| crystal | symmetry | system | method | remark | minimum segregation energy over sites in the planar fault, for the side of the polar fault on which the defect has the lower energy, negative if bound to the fault [eV] | dopant segregation energy at the most favorable site near the fault, taken from the side of the polar fault with the lower dopant energy, negative values meaning segregation is favored [eV] |
|---|---|---|---|---|---|---|
| InAs | #216 | interstitial lithium at a coherent (111) twin boundary, rotation twin, q = +1 | r2SCAN meta-GGA | not checked against measurements | 0.001 | -0.005 |